Formula & Case & Functional & Mean distance from the doped site to its 3 nearest neighbours [Å] & Change in volume per atom [%] \\
\hline
beta-SeO$_{2}$ & niobium dopant on a selenium site (site 1 of 2), on 1 of 8 sublattice sites & r²SCAN+rVV10 & 2.004 & 1.449 \\